We ran r²SCAN on the (100) facet of tetragonal SrRhPdP2 (I-4m2) (8.3 Å film) and found that its work function is 3.66 eV.
When the (001) facet of orthorhombic Ti2CrCN2 (Immm) (13.3 Å film) is calculated with r²SCAN, the work function is 3.29 eV.